DFT results

ωB97M-V//ωB97X-D3(BJ) predicts that the addition channel of the gas-phase WOF4 + BH3 reaction leading to WH(BH2O)F4 (remark: not checked against measurements) has a transition-state enthalpy at 298 K (relative to the separated reactants, singlet path, step 1 of 2) of 1.1 kJ/mol.
r²SCAN+rVV10 gives a head-to-tail 90° (011) domain wall in Pca2_1 HfO2 containing the Y_Hf–V_O defect complex (a twin that exchanges b and c, by the operation (a,c,b), charge +1, defect at (0.5, 0, 0.5) and (0.25, -0.25, 0.75) of the non-polar parent's cell, 3-fold O site, one defect per 74 Å² of wall) a shortest bond of Y (at its best place at the wall) of 2.17 Å, a Bader charge of Y (at its best place at the wall) of 2.24 e, a shortest bond of Y (in its preferred domain) of 2.12 Å and a Bader charge of Y (in its preferred domain) of 2.22 e.
LAK on r²SCAN geometries predicts that an O atom (bonded to 1 In and 2 Ga; 2.29 Å from the defect) at an O vacancy holding two H (charge +2; as one H on metal and a hydroxyl; the missing O was bonded to 1 In, 1 Ga and 1 Zn; nearest metals Zn at 1.9 Å, In at 2.1 Å, Ga at 2.7 Å, Zn at 3.4 Å and Zn at 3.4 Å) in low-density a-InGaZnO4 (ρ = 5.53 g/cm³) (remark: such values missed their lab check; a learned potential made the glass) has a quadrupole coupling C_Q of ¹⁷O of 4.85 MHz.
r²SCAN+rVV10 gives one N2 molecule on free-standing monolayer h-BN with a ten-atom hole (two fused rings) whose 8 rim atoms each carry one H (TS geometry for translocation, relaxed defect not the same on both sides, one termed the upper side) a height of its centre of mass above the sheet's mid-plane of 0.03 Å, a lateral distance of its centre of mass from the defect's centre of 0.18 Å, an acute angle between the molecule's axis and the sheet's normal of 23 degrees, a Bader charge of the molecule of -0.01 e, a shortest distance from the molecule's N to the sheet's H of 2.42 Å and a N-N bond length in the molecule of 1.099 Å.
r²SCAN+rVV10 predicts that the reaction O-H* + SiMe3(NHSiMe3) → O-SiMe3* + SiMe3(NH2) (first ligand exchange) on hydroxylated α-Al2O3(0001), with 15.3 bridging OH per nm² (1.37 nm² cell) has a length of the new Si-O bond in the product of 1.67 Å.
optB88-vdW//rev-vdW-DF2 gives the dissociation of adsorbed SiHCH2CHCH2 into adsorbed CH2CHCH2 and SiH on the Si-terminated CoSi2(111) surface (remark: not checked against measurements) a reaction energy (each species adsorbed separately) of 0.11 eV.
RPBE//r²SCAN+rVV10 predicts that the etch step (*Si)GeHCl2 → *SiH + GeCl2(g) (GeCl2 leaving) on Si(111), with one H on each top Si atom (1.15 nm² cell) (remark: r2SCAN+rVV10 missed its lab check on desorption) has a reaction energy (to the separated products) of 0.06 eV and a desorption energy of the gaseous product of -0.09 eV.
LAK on r²SCAN geometries predicts that an O atom (bonded to 2 In and 1 Ga at 1.81 to 2.17 Å) in amorphous In-Ga-Zn oxide (In:Ga:Zn = 2:1:1) (defect-free, quenched sample 3) (remark: such values missed their lab check; a learned potential made the glass) has a quadrupole coupling C_Q of ¹⁷O of 4.49 MHz.